Na4TaNb3N8 [P-4, #81] was studied in SevenNet-l3i5 (machine-learned potential), where its formation energy from the elements equals -0.82 eV per atom.